Computed values

Within RPBE, tetragonal Ru4MnTa3(100) (P4/mmm) (remark: on the TaMnRu2 side of (100), O next to Ta, H to Ru and Ta) is found to have a barrier to splitting adsorbed H2O in RPBE of 0.34 eV and a transition-state energy for splitting H2O in RPBE of -0.30 eV.
hexagonal Ti2Zr3Si3 (P63/mcm) was studied in GGA-PBEsol, where its mean energy of a set of vacancies equals 3.06 eV.
Within G0W0@r²SCAN, with the vacuum from r²SCAN, orthorhombic magnesium germanium nitride(010) (atoms: as cut, against: GaN) is found to have an ionisation energy by G0W0 of 7.02 eV and an electron affinity by G0W0 of 2.39 eV.
Interstitial P in HoSeBr (Pmmn) was studied in the study of a defect (r²SCAN+rVV10, against HSE06's band edges, with one trapped carrier's self-interaction removed), where its defect's formation energy in mid-gap, under the growth that favours it equals 2.51 eV and its interstitial's formation energy in mid-gap, from its element equals 2.51 eV.